When a neutral indium vacancy (VIn) in MgSc2Au4In (space group R-3m) (32-atom cell, μ_i = μ_i(pure element)) is calculated with DFT (r2SCAN), the defect formation energy is 1.71 eV.
When a neutral sulfur-on-tellurium antisite defect (STe) (site 3 of 5) in MgCd5STe5 (space group P3m1) (36-atom cell, μ_i = μ_i(pure element)) is calculated with DFT-PBEsol, the defect formation energy is -0.41 eV.
When a neutral nickel vacancy (VNi) in Rh2NiAl3 (space group P4/mmm) (24-atom cell, μ_i = μ_i(pure element)) is calculated with DFT (LDA) (remark: doubtful: it includes the strain energy of another functional's geometry), the defect formation energy is 1.30 eV.
We ran r²SCAN+rVV10 on a neutral B interstitial in FeCo5Al6 (space group Cmmm) (36-atom cell, from the pure elements) and found that its defect formation energy is 3.32 eV.